Computed values

We ran r2SCAN+rVV10 on a surface O atom (bonded to Ga and In, and to O of the adsorbate; 2.3 Å below the adsorbate-free surface's top heavy atom) beside adsorbed atomic O on bare a-InGaZnO4 (coverage 0.86 per nm²) (remark: one small patch, and a learned potential made the glass; a bond of the surface opens) and found that its r(O-Ga) is 1.96 Å, its r(O-In) is 2.33 Å and its d(O_surf–O_ads) is 1.49 Å.